Calculated properties

Formula	System	Theory	Remark	Result
gaseous Se(NCO)2	name: bis(isocyanato)selenium	G0W0@ωB97X-D3(BJ)//ωB97X-D3(BJ)	not checked against measurements	negative of the energy of occupied level 12 relative to vacuum, counted from the highest, degenerate levels grouped 23.9 eV; negative of the energy of occupied level 13 relative to vacuum, counted from the highest, degenerate levels grouped 29.3 eV; negative of the energy of occupied level 14 relative to vacuum, counted from the highest, degenerate levels grouped 30.1 eV; negative of the energy of occupied level 15 relative to vacuum, counted from the highest, degenerate levels grouped 34.8 eV
O interstitial at the (10-11) twin boundary in WC-type TaN	1 solute atom per 0.90 nm²	PBEsol	not checked against measurements	segregation energy at the most stable site, relative to an interstitial site in bulk TaN (negative = favourable) -3.22 eV